formula	symmetry	system	method	remark	result
Ca3O2	P4/nmm	-	DFT (r2SCAN)	the magnetic order is undecided	maximum local magnetic moment 0.05 μB; saturation magnetic polarisation Js 0.01 T; unsigned degree of spin polarisation at EF 8 %
V3Fe3Sn4	Cm	-	DFT (r2SCAN)	-	mass density 7.57 g/cm^3; energy relative to competing phases 117 meV per atom; E_coh 4.08 eV per atom; D(EF) 0.39 per eV per atom
VMo	Fd-3m	(331) surface	DFT (r2SCAN)	-	surface energy γ 3.1 J/m^2
NbMnB2	Pnma	-	DFT (r2SCAN)	-	average volume per atom 10 Å3/atom
ZnPdV2O6	Cm	-	r2SCAN+U	-	formation energy -1.9 eV per atom
Zr2Mn3Au	P63/mmc	-	DFT (r2SCAN)	-	bulk modulus 109 GPa
WSbO5	Pc	-	r2SCAN+rVV10	-	formation energy -2.0 eV per atom
Ir3BSb	P-1	-	r2SCAN+rVV10	-	mass density 15.16 g/cm^3; energy relative to competing phases 101 meV per atom; E_coh 6.52 eV per atom; D(EF) 0.43 per eV per atom
La2NiInO6	P21/m	-	r2SCAN+U	-	net magnetization 0.0 μB/atom
Ca3HfO5	P21/c	-	DFT (r2SCAN)	-	mass density 5.19 g/cm^3; energy relative to competing phases 43 meV per atom; E_coh 6.40 eV per atom
TiNiGe half-Heusler	-	-	DFT (r2SCAN)	-	bulk modulus 160 GPa
Ti15MnC13	R3m	-	DFT (r2SCAN)	-	mass density 4.78 g/cm^3; E_coh 6.85 eV per atom; D(EF) 0.261 per eV per atom